Calculated properties

Al8Sb5As3 [R3] / r²SCAN (remark: doubtful: the gap is so narrow that the bands may be inverted) / hole conductivity effective mass (directional harmonic mean) 0.115 m_e
GaZn2AgS4 [I-42m] / PBEsol / hole conductivity effective mass (directional harmonic mean) 0.444 m_e / Voigt–Reuss–Hill shear modulus 28.24 GPa / Hill-averaged Young's modulus 75.41 GPa / elastic constant C11 100.6 GPa / elastic constant C12 65.25 GPa
PbCdLi2O4 [I-42m] / TASK (remark: doubtful) / hole conductivity effective mass (directional harmonic mean) 3.312 m_e
CsRbN3I [P4212] / r2SCAN+D3(BJ) (remark: doubtful) / hole conductivity effective mass (directional harmonic mean) 4.035 m_e
ZrGaInZnN4 [Pm] / r²SCAN (remark: doubtful) / hole conductivity effective mass (directional harmonic mean) 0.435 m_e
LuSc3S3O4 [Amm2] / optB86b-vdW / hole conductivity effective mass (directional harmonic mean) 0.700 m_e
MgGa2GeN4 [Pmm2] / r2SCAN+D3(BJ) (remark: doubtful) / hole conductivity effective mass (directional harmonic mean) 1.234 m_e
Zn2Sn2AsSb3 [C2] / HSE06 / hole conductivity effective mass (directional harmonic mean) 0.061 m_e
PbMg2SiPAs3 [P1] / r2SCAN+rVV10 / hole conductivity effective mass (directional harmonic mean) 0.245 m_e
In3Al2As4Sb [Imm2] / r²SCAN / hole conductivity effective mass (directional harmonic mean) 0.128 m_e
In5ScN6 [P3m1] / r²SCAN / hole conductivity effective mass (directional harmonic mean) 0.300 m_e
KCsH2 [R3m] / mBEEF / hole conductivity effective mass (directional harmonic mean) 1.178 m_e
Ge7S5SeTe [R3m] / r²SCAN (remark: doubtful: it relaxed to a cell whose proportions differ from the given one's by over 8%) / hole conductivity effective mass (directional harmonic mean) 0.579 m_e / Voigt–Reuss–Hill shear modulus 20.29 GPa / Hill-averaged Young's modulus 49.96 GPa / elastic constant C11 96.28 GPa / elastic constant C12 32.79 GPa
PtSnSe4 [Imma] / PBEsol (remark: doubtful: the gap is so narrow that the bands may be inverted) / hole conductivity effective mass (directional harmonic mean) 0.482 m_e
VPb2Cl6 [C2/m] / rMS-RPBEl / hole conductivity effective mass (directional harmonic mean) 2.271 m_e / largest local magnetic moment (spin contribution) 2.649 Bohr magnetons
Mg5SrSb4 [P-3m1] / r²SCAN / hole conductivity effective mass (directional harmonic mean) 0.241 m_e / Voigt–Reuss–Hill shear modulus 20.69 GPa / Hill-averaged Young's modulus 53.66 GPa / elastic constant C11 78.40 GPa / elastic constant C12 36.50 GPa
LiLaSTe [R-3m] / LDA / hole conductivity effective mass (directional harmonic mean) 0.841 m_e
HgMg3S2Se2 [Pmm2] / r2SCAN+D4 (remark: doubtful) / hole conductivity effective mass (directional harmonic mean) 0.796 m_e
CuNaC2 [P4/mmm] / SCAN / hole conductivity effective mass (directional harmonic mean) 1.609 m_e
RbCsH2 [R3m] / PBEsol / hole conductivity effective mass (directional harmonic mean) 0.717 m_e / Voigt–Reuss–Hill shear modulus 7.44 GPa / Hill-averaged Young's modulus 18.35 GPa / elastic constant C11 20.61 GPa / elastic constant C12 7.87 GPa
BaSrSTe [R3m] / WC / hole conductivity effective mass (directional harmonic mean) 0.457 m_e
Pt3Ti3Ge2Si [I-4m2] / PBEsol / hole conductivity effective mass (directional harmonic mean) 0.681 m_e / Voigt–Reuss–Hill shear modulus 67.28 GPa / Hill-averaged Young's modulus 178.5 GPa / elastic constant C11 275.0 GPa / elastic constant C12 97.36 GPa
SnSrTeO6 [P312] / r²SCAN / hole conductivity effective mass (directional harmonic mean) 4.292 m_e
Tl2LiNa2Br5 [C2/m] / HSE06 / hole conductivity effective mass (directional harmonic mean) 0.842 m_e